{"compound": "initially clean Si(100)-p(2×2) with buckled dimers after adsorption of 5.1 Cl atoms per nm²", "system": "removal of one surface atom as SiCl(g), cell area 1.18 nm²", "method": "r²SCAN+rVV10", "remark": "not checked against measurements; an upper bound", "removal energy at the easiest site found, with any ligands taken from the surface [eV]": 6.08}
{"compound": "initially bare Si0.5Ge0.5(100), with buckled dimers (p(2×2)), after adsorbing 6.5 HCl per nm²", "system": "removal of one surface atom as GeH(g), cell area 1.23 nm²", "method": "rev-vdW-DF2//r²SCAN+rVV10", "remark": "not checked against measurements; a rebuilt layer, which a real surface needn't reach; an upper bound; one random arrangement of the alloy", "removal energy at the easiest site found, with any ligands taken from the surface [eV]": 4.37}
{"compound": "I-covered Cu(110) at a coverage of 11.2 I atoms/nm², starting from the clean surface", "system": "removal of one surface atom as CuI(g), cell area 0.72 nm²", "method": "RPBE//r²SCAN+rVV10", "remark": "not checked against measurements; a rebuilt layer, which a real surface needn't reach; an upper bound", "removal energy at the easiest site found, with any ligands taken from the surface [eV]": 1.59}
{"compound": "rearranged form of bare monoclinic HfO2(001), after adsorbing 8.5 HF per nm²", "system": "removal of one surface atom as HfF4(g), 1.05 nm² cell", "method": "r²SCAN+rVV10", "remark": "not checked against measurements; a rebuilt layer, which a real surface needn't reach; an upper bound", "removal energy at the easiest site found, with any ligands taken from the surface [eV]": 5.36}
{"compound": "restructured pre-fluorinated rutile TiO2(110) carrying terminal and bridge-bonded F, following adsorption of 5.2 HF molecules per nm²", "system": "removal of one surface atom as H2O(g), cell area 1.15 nm²", "method": "rev-vdW-DF2//r²SCAN+rVV10", "remark": "not checked against measurements; a rebuilt layer, which a real surface needn't reach; an upper bound; sensitive to the slab's thickness", "removal energy at the easiest site found, with any ligands taken from the surface [eV]": 1.12}
{"compound": "AlN(10-10), with one NH2 on each top Al and one H on each top N, after adsorbing 1.1 HF per nm²", "system": "removal of one surface atom as NH3(g), cell area 0.93 nm²", "method": "RPBE//r²SCAN+rVV10", "remark": "not checked against measurements; an upper bound", "removal energy at the easiest site found, with any ligands taken from the surface [eV]": 0.00}
{"compound": "InP (110) surface, bare before adsorption, with 8.2 × 10¹⁴ H atoms/cm² adsorbed", "system": "removal of one surface atom as PH3(g), cell area 1.47 nm²", "method": "rev-vdW-DF2//r²SCAN+rVV10", "remark": "not checked against measurements; an upper bound", "removal energy at the easiest site found, with any ligands taken from the surface [eV]": 1.06}
{"compound": "formerly bare TiN(100) after exchanging 2.8 N per nm² for Cl at 3 Cl per N", "system": "removal of one surface atom as Ti(g), cell area 0.71 nm²", "method": "r²SCAN+rVV10", "remark": "not checked against measurements; a rebuilt layer, which a real surface needn't reach; an upper bound", "removal energy at the easiest site found, with any ligands taken from the surface [eV]": 6.79}
{"compound": "S-covered Ni(111) at a coverage of 9.6 S atoms/nm², starting from the clean surface", "system": "removal of one surface atom as Ni(g), cell area 0.62 nm²", "method": "r²SCAN+rVV10", "remark": "not checked against measurements; a rebuilt layer, which a real surface needn't reach; an upper bound; its electronic state is in doubt", "removal energy at the easiest site found, with any ligands taken from the surface [eV]": 5.05}
{"compound": "RuAl (110) surface, bare before adsorption, with 1.0 × 10¹⁴ F atoms/cm² adsorbed", "system": "removal of one surface atom as Ru(g), cell area 1.00 nm²", "method": "rev-vdW-DF2//r²SCAN+rVV10", "remark": "not checked against measurements; an upper bound; r2SCAN+rVV10's magnetism here may be an artefact", "removal energy at the easiest site found, with any ligands taken from the surface [eV]": 7.12}
{"compound": "O-covered Al(111) at a coverage of 4.8 O atoms/nm², starting from the clean surface", "system": "removal of one surface atom as AlO(g), cell area 0.83 nm²", "method": "r²SCAN+rVV10", "remark": "not checked against measurements; an upper bound", "removal energy at the easiest site found, with any ligands taken from the surface [eV]": 6.61}
{"compound": "GaN(0001) (initially 0.75 ML NH2 + 0.25 ML NH3 filling the Ga top sites) with 2.9 F atoms per nm² in place of NH2", "system": "removal of one surface atom as GaF3(g), cell area 1.05 nm²", "method": "RPBE//r²SCAN+rVV10", "remark": "not checked against measurements; an upper bound; the polar slab has an unscreened field", "removal energy at the easiest site found, with any ligands taken from the surface [eV]": 6.68}
{"compound": "initially clean Ge(100)-p(2×2) with buckled dimers after adsorption of 4.7 F atoms per nm²", "system": "removal of one surface atom as GeF2(g), cell area 1.28 nm²", "method": "HSE06//r²SCAN+rVV10", "remark": "not checked against measurements; an upper bound", "removal energy at the easiest site found, with any ligands taken from the surface [eV]": 2.78}
{"compound": "initially bare α-quartz SiO2(0001), closed by siloxane bridges, after adsorbing 1.4 HF per nm²", "system": "removal of one surface atom as H2O(g), 1.44 nm² cell", "method": "RPBE//r²SCAN+rVV10", "remark": "not checked against measurements; a rebuilt layer, which a real surface needn't reach; an upper bound", "removal energy at the easiest site found, with any ligands taken from the surface [eV]": 4.71}
{"compound": "restructured bare (010) surface of β-Ga2O3 following adsorption of 5.1 molecules of HBr per square nanometer", "system": "removal of one surface atom as GaBr3(g), cell area 1.37 nm²", "method": "rev-vdW-DF2//r²SCAN+rVV10", "remark": "not checked against measurements; a rebuilt layer, which a real surface needn't reach; an upper bound", "removal energy at the easiest site found, with any ligands taken from the surface [eV]": 3.60}
{"compound": "rutile-type SnO2(110) slab with 3.1 HCl per nm² adsorbed on its originally bare surface", "system": "removal of one surface atom as SnCl4(g), cell area 1.29 nm²", "method": "r²SCAN+rVV10", "remark": "not checked against measurements; an upper bound; sensitive to the slab's thickness", "removal energy at the easiest site found, with any ligands taken from the surface [eV]": 8.07}